DFT results

compound; symmetry; case; theory; remark; result
AlN; -; defect pair of aluminum-site gallium and nitrogen-site sulfur, charge 0, spin 1/2, about Cs symmetry, nucleus: N with 4 Al at 1.86 to 1.90 Å, 3.21 Å from the atom with the most spin; DD-PBE0 on HSE06 geometries; -; "isotropic hyperfine parameter A_iso of ¹⁴N 23.2 MHz; ¹⁴N dipolar HFCC A_dip (A∥ = A_iso + 2A_dip) 1.66 MHz; ¹⁴N quadrupole coupling constant e²qQ/h -0.20 MHz; ∫(ρ↑ − ρ↓) dV over the atom's Voronoi cell 0.047 electrons"
BN; F-43m; Be on B's site next to a vacancy of N, charge -1, spin 1/2, about Cs symmetry, nucleus: N with 4 B at 1.54 to 1.57 Å, 4.08 Å from the atom with the most spin, mean of 2 alike; r2SCAN on HSE06 geometries; in a test radical the isotropic part was over 25% off the all-electron value; "isotropic hyperfine parameter A_iso of ¹⁴N 11.3 MHz; ¹⁴N dipolar HFCC A_dip (A∥ = A_iso + 2A_dip) 1.14 MHz"
GaN; -; defect pair of nitrogen-site arsenic and gallium-site iron, charge +2, spin 5/2, about Cs symmetry, nucleus: N with 1 Fe at 1.91 Å and 3 Ga at 1.95 to 1.99 Å, 1.91 Å from the atom with the most spin, mean of 2 alike; HSE; "a state with opposed spins is lower; not HSE06's ground state"; "isotropic hyperfine parameter A_iso of ¹⁴N 3.38 MHz; ¹⁴N dipolar HFCC A_dip (A∥ = A_iso + 2A_dip) 0.55 MHz; ¹⁴N quadrupole coupling constant e²qQ/h 0.64 MHz; EFG asymmetry parameter η 0.35; ∫(ρ↑ − ρ↓) dV over the atom's Voronoi cell 0.162 electrons; Ns↑ − Ns↓ in the atom's PAW sphere 0.007 electrons"
beta-Si₃N₄; -; silicon-site palladium, charge +1, spin 1/2, about Cs symmetry, nucleus: N with 3 Si at 1.73 to 1.74 Å, 4.51 Å from the atom with the most spin, mean of 2 alike; PBEsol on HSE06 geometries; -; "isotropic hyperfine parameter A_iso of ¹⁴N 3.15 MHz; ¹⁴N dipolar HFCC A_dip (A∥ = A_iso + 2A_dip) 1.70 MHz; ¹⁴N quadrupole coupling constant e²qQ/h -1.85 MHz; ∫(ρ↑ − ρ↓) dV over the atom's Voronoi cell 0.032 electrons"
4H-SiC; -; defect pair of silicon-site magnesium and carbon-site nitrogen, 4H polytype, charge 0, spin 1/2, on the hexagonal site of C and the quasi-cubic site of Si, about C1 symmetry, nucleus: N with 3 Si at 1.82 to 1.83 Å and 1 Mg at 2.07 Å, part of the defect, 3.48 Å from the atom with the most spin; DD-PBE0 on HSE06 geometries; -; "isotropic hyperfine parameter A_iso of ¹⁴N 0.00 MHz; ¹⁴N dipolar HFCC A_dip (A∥ = A_iso + 2A_dip) 0.55 MHz; ¹⁴N quadrupole coupling constant e²qQ/h -2.18 MHz; ∫(ρ↑ − ρ↓) dV over the atom's Voronoi cell 0.007 electrons"